Calculated properties

Q: What does GGA-PBE give for As$_{2}$GeKNa (Ima2, orthorhombic)?
A: The a-axis lattice constant is 6.650 Å, the b is 6.800 Å, the cell parameter along the c axis is 12.94 Å, the theoretical density is 3.230 g/cc, the avg. NN distance r$_{NN}$ is 2.795 Å and the minimum first-shell coordination distance d$_{min}$ of As is 2.484 Å.